Computed values

HSE run on triclinic O3W [P-1, No. 2] finished: computed band gap = 2.99 eV; vs experimental value: band gap = 2.6 eV (δ (triclinic), before transition to ε phase near -40 C)
r²SCAN run on NiRh2Pt intermetallic [P4/mmm, No. 123] finished: spectral width of the indefinite-permittivity range = 0.00 eV, average interband ε₂ between 800 and 2500 nm = 66
HSE run on K2Mn2O21P6Sr3 [P2_1, No. 4] finished: computed band gap = 5.51 eV
r²SCAN run on Pr3Ag4Sn4 intermetallic [Immm, No. 71] finished: CIE 1976 lightness = 75, a* (CIELAB colour) = 0.00, CIE 1976 b* coordinate = -3, C* (CIELAB color) = 3
r²SCAN run on lanthanum scandium magnesium oxide La2ScMgO [P4/mmm, No. 123] finished: ε″ (interband, 0.5 eV) = 40, ε″ (interband, 0.75 eV) = 33, ε″ (interband, 1 eV) = 35, ε″ (interband, 1.25 eV) = 22, ε″ (interband, 1.5 eV) = 16, ε″ (interband, 2 eV) = 22
r2SCAN+rVV10 run on C8H5FO4 [P2_1/m, No. 11] finished: electron density-of-states effective mass = 2.8 mₑ, effective density of states in the conduction band at 300 K = 1.2e+20 cm^-3, energy offset of the second conduction band from the first = 0.00 eV, effective mass of holes = 3.5 mₑ, valence-band density-of-states effective mass = 8.5 mₑ, N_V (300 K) = 6.2e+20 cm^-3
r2SCAN+rVV10 run on L10 AgSbTe2, 121Sb Mössbauer spectrum finished: isomer shift (IS) at the Sb site relative to InSb = -4.15 mm/s, quadrupole coupling eQV_zz at the Sb site = 0.43 mm/s
r²SCAN run on Sr2Au2In3 [C2/m] finished: reflectivity for light of wavelength 450 nm = 60 %, reflectivity for light of wavelength 550 nm = 64 %, reflectivity for light of wavelength 633 nm = 64 %, reflectivity for light of wavelength 650 nm = 65 %
r²SCAN run on HfPdAl intermetallic [Pnma, No. 62] finished: absorption cross section per particle volume (C_abs/V) for a small sphere immersed in water, 400 to 700 nm = 20 μm²/μm³, absorption cross section per particle volume (C_abs/V) for a small sphere immersed in water, 700 to 1350 nm = 5.4 μm²/μm³
r²SCAN run on TaRh9Sn2 intermetallic [P4/mmm, No. 123] finished: (ρλ)_max (worst transport axis) = 18.0 ×10⁻¹⁶ Ω m²
r²SCAN run on N3PPu3 [R-3, No. 148] finished: electron occupation of the 6d subshell per plutonium atom = 1.8, occupied Pu 6d band center relative to the valence band maximum = -3.12 eV, electron occupation of the 5f subshell per plutonium atom = 5.0, occupied Pu 5f band center relative to the valence band maximum = -1.36 eV, electron occupation of the 3p subshell per phosphorus atom = 3.5, occupied P 3p band center relative to the valence band maximum = -1.71 eV
r2SCAN+rVV10 run on sodium lead neptunium sulfide Na2Pb3NpS6 [C2/m, No. 12] finished: formation enthalpy = -1.19 eV per atom
r2SCAN+rVV10 run on cesium holmium yttrium selenide Cs4HoY3Se8 [R-3m, No. 166] (remark: 4f levels left out) finished: computed band gap = 2.12 eV
r²SCAN run on iron zinc germanide Fe6ZnGe [P-6m2, No. 187] finished: magnetic moment = 1.89 μ_B/atom
r2SCAN+rVV10 run on AsSe5Y5 [C2/m, No. 12] finished: mean net atomic charge of Y from Bader analysis = 1.83 e, mean net atomic charge of As from Bader analysis = -1.98 e, mean net atomic charge of Se from Bader analysis = -1.43 e
r2SCAN+U run on Bi2FeGaO6 [P1] finished: electron band mass = 0.53 mₑ